Simulation summary

| Compound | Symmetry | System | Theory | Result | lab value |
|---|---|---|---|---|---|
| monoclinic Li₂CrO₃ | Cc | - | GGA-PBE | lattice constant a 5.179 Å; lattice constant b 8.445 Å; lattice constant c 5.002 Å; density 3.764 g/cm³; mean distance to the nearest neighbour 1.955 Å; β of the conventional cell 113.3 ° | - |
| orthorhombic niobium pentoxide (Nb₂O₅) | Cmmm | -0.8% [100] uniaxial strain | GGA-PBEsol | lattice constant a 3.800 Å; lattice constant b 13.09 Å; lattice constant c 3.857 Å; density 4.600 g/cm³; mean distance to the nearest neighbour 1.929 Å; shortest distance from O to its first shell of neighbours 1.899 Å | unstrained Nb2O5 (phase not stated): density 4.47 g/cm³ (theoretical (fully dense)) |